Simulation summary

crystal  symmetry  case  theory  remark  result
In₂Sb₄O₈BrCl  I4/mmm  -  revTPSS  -  average electron effective mass 0.25 m0
ZrTiMn₄  P-3m1  -  DFT-PBEsol  -  density of electronic states g(E) within roughly 0.4 eV on either side of the Fermi level 1.347 states/eV per atom
spinel zinc gallium oxide  Fd-3m  -  rSCAN  doubtful: it includes the strain energy of another functional's geometry  E_form -2.1 eV/atom
LaGa₃  C2/m  (100) facet, 10.9 Å thick layer  HSEsol  -  density of electronic states g(E) within roughly 0.2 eV on either side of the Fermi level 0.281 states/eV per atom
Co₂AlSi₂  P-3m1  Nb atom occupying an Al lattice site, on 1 of 6 sublattice sites  PBEsol+DMFT  -  largest local d moment surviving at long times in the paramagnet 0.053 μ_B; maximum instantaneous local moment of a d shell 1.680 μ_B
Ti₃CrPt₁₂  P4/mmm  neutral Pt vacancy (site 3 of 5), vs. pure elements, 32 atoms/cell  DFT-PBEsol  -  ΔEf 2.3 eV
Zr₂GaC  R3m  Li atom occupying a Ga lattice site, on 1 of 7 sublattice sites  hybrid DFT (HSE06)  -  substitution energy E_sub 2.1 eV
TaMoS4  Pmma  sheet, 1 layer  DFT (r2SCAN)  doubtful: it includes the strain energy of another functional's geometry  E_form -1.1 eV/atom
Zr₅NiSb₃  P6₃/mcm  Sc atom occupying a Zr lattice site (8-fold site), on 1 of 20 sublattice sites  hybrid DFT (HSE06)  -  substitution energy E_sub 0.1 eV
Cu2CdSiS4  Pmn21  Cl substituting for S (site 1 of 3), 1 in 16  DFT (r2SCAN)  -  a-axis length 7.815 Å; b lattice parameter 6.460 Å; c-axis length 6.244 Å; average distance from the impurity site to the 4 nearest atoms 2.876 Å; change in cell volume per atom 3.088 %
chalcopyrite silver aluminum diselenide  I-42d  Pb atom occupying an Al lattice site, on 1 of 10 sublattice sites  hybrid DFT (HSE06)  doubtful: it includes the strain energy of another functional's geometry  substitution energy E_sub 2.5 eV
TiRuO₃  P2₁/m  -  hybrid DFT (HSE06)  -  theoretical Eg^dir 2.241 eV
Rh₂CuAl  Fm-3m  Zn atom occupying a Cu lattice site, on 1 of 8 sublattice sites  SevenNet-0 (machine-learned potential)  -  substitution energy E_sub -0.9 eV
CrTi2MoN4  P3m1  -  DFT-PBEsol  -  lowest zone-center optical phonon frequency (negative if imaginary) 147.4 cm^-1
Pt₂Si₃  P6₃/mmc  Rh atom occupying a Pt lattice site, doped with 6.25% rhodium  HISS  -  density of electronic states g(E) within roughly 0.4 eV on either side of the Fermi level 0.214 states/eV per atom
PrLiIn₅  P4/mmm  -  hybrid DFT (HSE06)  -  theoretical electronic band gap 0.0 eV